{"formula": "clean monoclinic HfO2(001) surface", "case": "C atom (in C4F4; bonded to F and 2 C) of reacted hexafluorobutadiene (split into C4F4 (on Hf and O) and 2 × F (on Hf)), surface coverage 0.95 nm⁻²", "xc": "r2SCAN ΔSCF on r2SCAN+rVV10 geometries", "remark": "its lab check passed, but had no case like this; the surface is metastable, as it has a lower form; other products may be lower; less sure, as electrons probably drifted into a level that the hole pulls down", "binding energy Eb of the carbon 1s level with respect to the vacuum level of the surface without adsorbates (calibrated to one measured line) [eV]": 293.13}
{"formula": "PtAl2", "sg": "Fm-3m", "case": "fluorite-type structure, in biaxial tension in (111), equal strains in the plane, free along its normal", "xc": "r²SCAN", "remark": "past the first instability in r2SCAN", "in-plane normal stress in the [1-10] direction at the highest stress (tensile positive, compressive negative) [GPa]": 24.5, "in-plane normal stress σ ⊥ [1-10] at σ_max (+ for tension) [GPa]": 24.5, "smallest aluminum–aluminum separation at maximum stress between atoms that were neighbours at zero strain [angstrom]": 3.07, "longest Al–Al bond length at peak stress (bonds as defined in the unstrained crystal) [angstrom]": 3.49, "minimum Pt–Al distance at maximum stress among atoms that are neighbors in the unstrained crystal [angstrom]": 2.48, "longest Pt-Al distance at maximum stress among pairs that are neighbours in the undeformed lattice [angstrom]": 2.94}
{"formula": "a-In-Zn-O (cation ratio In:Zn = 5:1)", "case": "O atom (neighbours In at 2.07 Å (which has 5 O), In at 2.13 Å (5 O), In at 2.13 Å (5 O), In at 2.22 Å (5 O)), quenched sample no. 7, free of defects, convolved with a 1 eV broadening function, energies calibrated on the observed peak of ZnO", "xc": "LAK with a full core hole on r2SCAN geometries", "remark": "not checked against measurements; a learned potential made the glass", "X-ray absorption cross-section σ at O K-edge peak 1 of 3 [Mb]": 0.97, "σ_peak (O K-edge, 2nd of 3 peaks) [Mb]": 0.66, "O K-edge XAS peak height (absolute cross section, 3rd of 3 peaks) [Mb]": 0.77}
{"formula": "Si-doped cubic SrTiO3 (Pm-3m) with 12.5% of the Ti sites substituted (2.1×10²¹ cm⁻³)", "case": "periodically repeated neutral dopants, lattice constants fixed at the undoped r2SCAN values, no SOC", "xc": "TASK on r2SCAN geometries", "remark": "not checked against measurements", "dopant scattering strength for electrons 0.09 eV from the band edge at scattering vector 0.80 Å⁻¹, as rms matrix element times cell volume [eV Å³]": 60}
{"formula": "Ni(tmeda) adsorbed on Al-terminated NiAl(100)", "case": "tmeda: tetramethylethylenediamine", "xc": "r2SCAN+rVV10//rev-vdW-DF2", "remark": "the same calculation in rev-vdW-DF2 missed its lab check", "reaction energy to form it from solid nickel and gaseous CH4, NH3 and H2 [eV]": 4.27}
{"formula": "gaseous CHF2O", "case": "name: difluoromethoxy radical", "xc": "binary-encounter-Bethe (BEB) theory on G0W0 levels//ωB97X-D3(BJ)", "remark": "not checked against measurements", "total ionization cross section at an incident electron energy of 15 eV [Å²]": 0.0535, "total ionization cross section at an incident electron energy of 20 eV [Å²]": 0.710, "total ionization cross section at an incident electron energy of 30 eV [Å²]": 2.43, "total ionization cross section at an incident electron energy of 50 eV [Å²]": 4.41, "total ionization cross section at an incident electron energy of 70 eV [Å²]": 5.26, "total ionization cross section at an incident electron energy of 100 eV [Å²]": 5.65}
{"formula": "amorphous InGaZnO4 with 6.9 OH per nm²", "case": "band of the O-H stretch of weakly hydrogen-bonded OH bonded to Ga and In (one mode per cell) at the reacting site after the step O-H* + SiH3(NiPr2) → O-SiH3* + HNiPr2, 1.2 nm² cell", "xc": "rev-vdW-DF2", "remark": "one small patch, and a learned potential made the glass; the product may have lower forms", "average bond length for the stretching mode [angstrom]": 0.979}
{"formula": "an extra Sb atom in amorphous W50Si20N30", "case": "relaxed from the largest voids, mean over sites", "xc": "r²SCAN", "remark": "not checked against measurements; a learned potential made the glass; an estimate, as the glass settled further at some sites", "dissolution energy relative to bulk Sb [eV]": 1.39}
{"formula": "(Dy + Ta)-doped rutile TiO2 (16-f.u. cell, Ti sites substituted with 1 Dy and 1 Ta)", "case": "most stable configuration found, fully relaxed cell, monoclinic Cm, parent rutile axes with a ≤ b, monodomain, constant strain, T = 0 K", "xc": "LDA", "remark": "the same calculation in r2SCAN+rVV10 missed its lab check; the rutile cell can't hold a distortion that may lower it; a very soft mode makes the permittivity uncertain along one axis; functionals disagree on how polar it is; the cell is polar, so this may be a frozen ferroelectric's response; undoped rutile TiO2 comes out much too soft", "mean zero-frequency dielectric permittivity ε(0)": 700, "static dielectric constant along a": 338, "static relative permittivity along the b axis": 338, "static relative permittivity along the c axis": 1420}
{"formula": "a-In-Ga-O (cation ratio In:Ga = 2:1)", "case": "In atom (bonded to 5 O; 3.45 Å from the defect) at interstitial H (charge -1; as H on metal; nearest metals In at 1.8 Å, In at 2.0 Å, In at 2.1 Å, Ga at 3.2 Å and In at 3.5 Å)", "xc": "HSE06 on r2SCAN geometries", "remark": "such values missed their lab check, which had only other elements; a learned potential made the glass; usually not the lowest form at this charge", "¹¹⁵In NQCC (C_Q) [MHz]": -367}
{"formula": "third intermediate in the aqueous cleavage of the Si-O bond of Si(OH)2-O in the ring Si(OH)2O(SiH2O)3 (a cluster model of SiO2) by HF with HCl", "case": "3 further explicit waters, etchant at 1 mol/L, its parts already together, associative path; at this point: adduct", "xc": "B3LYP-D4/C-PCM", "Si(central)–O(leaving) bond length [angstrom]": 1.953, "length of the new Si-F bond [angstrom]": 1.677, "∠(new bond, bond to LG) [deg]": 176}
{"formula": "ordered Hf0.5Zr0.5O2", "sg": "Pc", "case": "hafnium-site aluminum adjacent to hydrogen in an interstitial position, polar orthorhombic phase, Hf and Zr in alternate (001) planes, charge +1, spin 1/2, about C1 symmetry, nucleus: Hf with 7 O at 2.08 to 2.22 Å, 2.13 Å from the atom with the most spin", "xc": "DD-PBE0 on HSE06 geometries", "remark": "a lower, rearranged state exists; the isotropic part lacks core polarization", "isotropic hyperfine coupling constant of ¹⁷⁷Hf [MHz]": -22.5, "dipolar ¹⁷⁷Hf hyperfine coupling constant T (A∥ = a_iso + 2T) [MHz]": -0.71}
{"formula": "pre-reaction complex of the gas-phase silylation SnCl2 + SiH2Cl2 → Sn(SiHCl2)Cl + HCl", "case": "spin-zero state", "xc": "ωB97X-D3(BJ)", "scissile Sn–Cl bond distance [angstrom]": 2.36, "Sn-Cl MBO (bond broken on reaction)": 0.98, "scissile H–Si bond distance [angstrom]": 1.47, "H-Si MBO (bond broken on reaction)": 0.95, "d(Sn–Si) for the bond formed by the reaction [angstrom]": 3.94, "Mayer bond order of the Sn–Si bond formed in the reaction": 0.00}
{"formula": "amorphous phase of In-Ga-Zn-O with 10:1:1 cation stoichiometry", "case": "O atom (bonded to 3 In and 1 Zn; 3.32 Å from the defect) at an O vacancy with one H 2.6 Å away (charge -1; as H on metal; the missing O was bonded to 3 In; the metals nearest to the vacant site are In at 1.9 Å, In at 2.2 Å, In at 2.3 Å, In at 2.9 Å and Zn at 3.2 Å)", "xc": "HSE06 on r2SCAN geometries", "remark": "such values missed their lab check; a learned potential made the glass; it may ionize in a larger cell; metals trap two of the electrons, and in HSE06 such forms are almost never as stable as charge +1", "C_Q(¹⁷O) [MHz]": 1.85}
{"formula": "4H-SiC", "sg": "P63mc", "case": "Ga on Si's site next to interstitial H, 4H polytype, charge -1, spin 1/2, on the quasi-cubic site of Si, about Cs symmetry, nucleus: Si with 4 C at 1.89 to 1.91 Å and 1 H at 2.00 Å, 2.0 Å from the atom with the most spin", "xc": "r2SCAN on HSE06 geometries", "remark": "this charge is never the stable one", "net spin within the atom's Voronoi cell [electrons]": 0.014}
{"formula": "gas-phase ion-pair formation e⁻ + Ti(OMe)4(NHMe2) → Ti(OMe)4⁻ + HNMe2⁺ + e⁻", "xc": "r2SCAN-D4//ωB97X-D3(BJ)", "remark": "not checked against measurements", "thermochemical reaction threshold ΔE(0 K) [eV]": 8.50}
{"formula": "trisilylamine adsorbed on bare bixbyite In2O3(111)", "case": "coverage 0.56 per nm², reacted: split into Si3NH7 (on In and O), H (on O) and H (on In), 2 Si-H bonds opened", "xc": "rev-vdW-DF2//r2SCAN+rVV10", "remark": "not checked against measurements; electrons probably enter the slab's conduction band, so it's sensitive to the cell and method; other products may be lower", "adsorption energy with surface reaction, referenced to the gas-phase molecule (exothermic negative) [eV]": -3.04}
{"formula": "vapor-phase conversion of TaI5 and TiCl4 into TaClI4 and TiCl3I by exchange of ligands", "xc": "transition-state theory with Eckart tunneling on PBE0-D3(BJ)//ωB97X-D3(BJ)", "remark": "not checked against measurements; overstated, as the saddle lies below the reactants", "log10 rate constant (cm3 molecule-1 s-1, 100 °C, high-P limit)": -13.2, "log10 rate constant (cm3 molecule-1 s-1, 200 °C, high-P limit)": -13.8, "log10 rate constant (cm3 molecule-1 s-1, 300 °C, high-P limit)": -14.1, "log10 rate constant (cm3 molecule-1 s-1, 400 °C, high-P limit)": -14.3}
{"formula": "transition state for hydrogen diffusion into ferromagnetic nickel(111)", "case": "Γ_H = 10.5 nm⁻² (5 atoms per cell), only the most weakly bound adatom displaced, between the most stable site 0–2.15 Å deep and the most stable site 2.15–4.3 Å deep", "xc": "rev-vdW-DF2", "magnitude of the largest host-atom displacement from all H in the simulation cell [angstrom]": 0.12, "lattice distortion energy of the host per cell, induced by all H atoms together [eV]": 0.31}
{"formula": "the first transition state in the aqueous cleavage of the Si-C bond of Si(OH)2F-CH2SiH3 (a cluster model of SiC or SiCO) by H3PO4", "case": "3 further explicit waters, etchant at 1 mol/L, associative path; at this point: Si-O forms", "xc": "ωB97M-V/SMD//B3LYP-D4", "Wiberg bond index (WBI) for the Si-C bond to the departing group": 0.77, "IAO partial charge of the central Si [e]": 1.85, "IAO partial charge of the leaving carbon atom [e]": -1.13, "Si-O Wiberg bond order (forming bond)": 0.24}
{"formula": "zinc sulphide", "sg": "F-43m", "case": "substitutional Cl on the S site at a perfect screw dislocation, Burgers vector 1/2⟨110⟩, line along ⟨110⟩, core structure: shuffle set, in the middle of a six-membered ring, one defect per 15.2 Å of line", "xc": "r²SCAN", "remark": "this method missed its lab check in Si; the core shifts or is rebuilt, so it depends on the defects' spacing", "Eb to the dislocation (Eb > 0 attractive), EF − E_VBM = 0.12 eV [eV]": 0.60, "Eb to the dislocation (Eb > 0 attractive), EF − E_VBM = 2.52 eV [eV]": 0.99}
{"formula": "SrZrO3 (perovskite, 8 f.u.) with 1 N-for-O and 1 F-for-O substitutions", "case": "lowest-energy configuration found, zero stress, space group P1", "xc": "DD-PBE0 on r2SCAN+rVV10 geometries", "remark": "not checked against measurements", "calculated energy gap [eV]": 5.1}
{"formula": "(101)-oriented alpha-cristobalite SiO2 with a silanol number of 4.9 OH/nm2 (all single silanols)", "case": "reaction B-O-H* + Ti(OMe)4 → B-O-Ti(OMe)3* + MeOH (next cycle's ligand exchange; following O-H* + BCl3 → O-BCl2* + HCl and then O-BCl2* + H2O → O-BCl(OH)* + HCl and then O-BCl(OH)* + H2O → O-B(OH)2* + HCl; the grafted B is bonded to one O of the surface), 1.63 nm² supercell", "xc": "rev-vdW-DF2//r2SCAN+rVV10", "remark": "r2SCAN+rVV10 missed its lab check on barriers", "activation energy from the adsorbed state [eV]": 0.51, "ETS relative to the separated reactants [eV]": -0.57, "reverse activation energy relative to the adsorbed products [eV]": 0.40, "overall energy barrier including desorption (largest rise from any state to a subsequent one) [eV]": 0.74}
{"formula": "a-HfO2/a-Al2O3 stack", "case": "Hf atom (bonded to 1 H at 1.90 Å and 5 O at 2.04 to 2.16 Å; bonded to the added H; 1.5 Å into the amorphous HfO2 from the interface) at an O vacancy with added H (charge +1; 0.5 Å into the amorphous HfO2 from the interface) in a stack", "xc": "PBEsol ΔSCF on HSE06 geometries", "remark": "atoms' shifts narrowly missed their lab check; one small model of the interface; includes a wider rearrangement of the stack; atoms move off their sites; the frozen core made Hf's shifts 21% too large in test molecules", "Hf 4f BE shift (reference: mean peak position inside the amorphous HfO2, defect absent) [eV]": 0.05, "initial-state (IS) core-level shift ΔEIS of Hf 4f, with the mean binding energy inside the defect-free amorphous HfO2 taken as zero [eV]": 0.02, "final-state relaxation component of the hafnium 4f photoemission shift from the average line inside the amorphous HfO2 before the defect is introduced [eV]": 0.03}
{"formula": "Zr at the Σ7 (0001) twist grain boundary in hcp Ru", "case": "one solute atom per 1.33 nm²", "xc": "RPBE", "remark": "only its sign in r2SCAN was checked against measurements", "solute-induced change in the work of separation per solute atom in the Rice-Wang model, lowest-energy site on either fracture surface (negative = embrittling) [eV]": -0.69}
{"formula": "cubic scandia", "case": "oxygen-site nitrogen, M_tot = 2 μ_B at q = +3, M_tot = 1 μ_B at q = +2", "xc": "r²SCAN", "remark": "one charge is never the lowest (negative U)", "generalised configuration coordinate offset ΔQ between the +3 and +2 charge states [amu^½ Å]": 1.78, "max. atomic displacement, +3/+2 [angstrom]": 0.16}
{"formula": "pristine Pt(111)", "case": "C atom (in C12H9Co2O6; bonded to 2 C, and to 2 Pt of the surface) of reacted dicobalt hexacarbonyl tert-butylacetylene (split into C12H9Co2O6 (on Pt) and H (on Pt)), surface coverage 0.94 nm⁻²", "xc": "PBEsol ΔSCF on r2SCAN+rVV10 geometries", "remark": "its lab check passed, but had no case like this; other products may be lower", "C 1s BE (vs. EF, one-point calibration to experiment) [eV]": 284.12}
{"formula": "the aqueous cleavage of the Si-O bond of Si(GeH3)3-OH (a cluster model of SiGe) by HF", "case": "3 further explicit waters, etchant at 1 mol/L, associative path", "xc": "B3LYP-D4/C-PCM", "remark": "this method missed its lab check", "free-energy increase ΔG at 25 °C between the two states identified by ωB97M-V as setting the barrier [kJ/mol]": 70.4}
{"formula": "rutile SnO2", "sg": "P42/mnm", "case": "Ca migration by the interstitial mechanism, path: the lowest for long-range travel along one line, charge +2", "xc": "r²SCAN", "remark": "not checked against measurements", "lowest principal value of the elastic dipole difference, saddle point minus orientation-averaged ground state (positive = expansive) [eV]": -2.9, "middle principal value of the elastic dipole difference between the transition state and the orientational average of the ground state, positive for expansion [eV]": 0.7, "maximum eigenvalue of the elastic dipole difference P_saddle − ⟨Pgs⟩, with ⟨ ⟩ the average over orientations (positive = expansive) [eV]": 0.7}
{"formula": "Sn5Cu6", "sg": "C2/c", "case": "η′-phase structure, axes b < c < a, β = 98°, in shear on (110) along [-110], other stresses relaxed", "xc": "r²SCAN", "bond distance r_Cu–Sn (bond with the largest elongation, shear strain 17.5%) [angstrom]": 3.039, "bond distance r_Cu–Sn (bond with the largest elongation, shear strain 19.2%) [angstrom]": 3.154, "bond distance r_Cu–Sn (bond with the largest elongation, shear strain 21%) [angstrom]": 3.305, "bond distance r_Cu–Sn (bond with the largest elongation, shear strain 24.5%) [angstrom]": 3.829}
{"formula": "Ba,W-codoped polar orthorhombic Hf0.5Zr0.5O2 (Pca2₁) with 3.12% Ba and 3.12% W on the cation sites", "case": "mechanically free, single Hf15Zr15BaWO64 SQS, monodomain, long axis as 1, polarization as 3, sign of P taken from the fluorite reference", "xc": "HSE", "remark": "not checked against measurements", "elastic tensor component C11 [GPa]": 222, "elastic tensor component C22 [GPa]": 368, "elastic tensor component C33 [GPa]": 355, "elastic tensor component C23 [GPa]": 117, "elastic tensor component C13 [GPa]": 51, "elastic tensor component C12 [GPa]": 88}
{"formula": "cubic dysprosia", "case": "cobalt in an interstitial position", "xc": "DD-RSH-CAM", "remark": "a lower state may be missing; this method missed its lab check on levels", "ZPL energy for hole capture by the +1 charge state [eV]": 4.58, "relaxation energy for hole capture in charge state +1 [eV]": 1.23, "Eem (radiative h⁺ capture, initial charge +1) [eV]": 3.35, "free-to-bound emission linewidth at 300 K (hole capture in charge state +1) [eV]": 0.69}